Computed values

| Compound | System | Theory | Remark | E_ads for reactive adsorption from the gas phase (negative if exothermic) [eV] |
|---|---|---|---|---|
| SiHCl3 adsorbed on Mo(110), with half a layer of O in threefold hollows (2×1) | coverage 0.89 per nm², reacted: split into SiHCl2 (on O) and Cl (on Mo), 1 Si-Cl bond opened | r2SCAN+rVV10 | not checked against measurements; other products may be lower | -2.03 |